First-principles data

Calculations on orthorhombic CCl2F2 [Fdd2] with HSE yield a computed least direct gap of 7.27 eV.
With diffusion Monte Carlo on cohesion (with LDA's fixed nodes), we obtain for tetragonal AgGaTe2 [I-42d] a cohesive energy by diffusion Monte Carlo of 3.01 eV per atom. When AgGaTe2 (I-42d) is measured, the cohesive energy is 2.81 eV per atom (heat of atomization).